First-principles data

orthorhombic Fe7Al3H2 (iron aluminum hydride) (space group No. 65) / r²SCAN / computed electronic band gap: 0.0 eV
trigonal Ti3SBr4Cl3 (space group No. 143) / r2SCAN+U+rVV10 / density-of-states mass of conduction electrons: 14 m0 / 300 K effective density of conduction-band states N_C: 1.3e+21 per cm³ / energy distance to the next-lowest conduction band with the same spin orientation: 0.00 eV / spin splitting between the conduction band edges: 0.34 eV / hole effective mass m_p*: 8.4 m0 / m_dh*: 9.0 m0
CaCu5-type ThFe5 / r²SCAN / EFG V_zz (Th): -5.09 ×10²¹ V/m² / η of the EFG at Th: 0.00 / magnitude of the Th quadrupole coupling constant: 383 MHz / highest NQR transition frequency for Th: 115 MHz
tetragonal Yb-Zn-Ga-Al compound YbZnGaAl2 (space group No. 107) / r²SCAN / real permittivity ε′ at 633 nm: 10 / Im(ε) at 633 nm: 23
Cs2PuSe2Cl2 (space group I4/mmm) / r2SCAN+rVV10 / average volume per atom: 37 Å³/atom
monoclinic Ca3In2N4 (calcium indium nitride) (space group No. 15) / r²SCAN / EFG V_zz (In): 7.24 ×10²¹ V/m² / η of the EFG at In: 0.47 / magnitude of the In quadrupole coupling constant: 135 MHz / highest NQR transition frequency for In: 22.1 MHz
KSrF4 (space group I41/amd) / r²SCAN / width of the hyperbolic region: 2.45 eV / absorptive part ε_2 of the interband dielectric function averaged from 800 to 2500 nm: 0.32
orthorhombic Ni5PdP2 (nickel palladium phosphide) (space group No. 71) / r²SCAN / orbital-resolved DOS at E_F for Ni 3d (eV⁻¹ per Ni atom): 0.63 / orbital-resolved DOS at E_F for Pd 4d (eV⁻¹ per Pd atom): 0.17 / orbital-resolved DOS at E_F for P 3p (eV⁻¹ per P atom): 0.34
MgCoSn2V3(PO4)6 (space group P1) / r2SCAN+U / distance to the convex hull: 59 meV per atom / calculated density: 3.68 g/cm³ / formation enthalpy with spin-orbit coupling: -2.384 eV atom⁻¹
cubic MgCdCr4Se8 (magnesium cadmium chromium selenide) (space group No. 216) / r²SCAN / cadmium 4d occupation number per atom: 10 / centre of gravity of the occupied Cd 4d states with respect to the top of the valence band: -8.39 eV / chromium 3d occupation number per atom: 4.7 / centre of gravity of the occupied Cr 3d states with respect to the top of the valence band: -2.02 eV / selenium 4p occupation number per atom: 4.8 / centre of gravity of the occupied Se 4p states with respect to the top of the valence band: -2.63 eV
tetragonal Ta-Nb-Mo compound TaNbMo (space group No. 107) / r²SCAN / tantalum 5d occupation number per atom: 3.9 / DOS-weighted average of E − E_F over occupied Ta 5d states: -1.90 eV / niobium 4d occupation number per atom: 4.2 / DOS-weighted average of E − E_F over occupied Nb 4d states: -1.88 eV / molybdenum 4d occupation number per atom: 5.3 / DOS-weighted average of E − E_F over occupied Mo 4d states: -1.93 eV
tetragonal NaBiPd2F8 (sodium bismuth palladium fluoride) (space group No. 97) / r²SCAN / CBM effective mass: 1.60 m0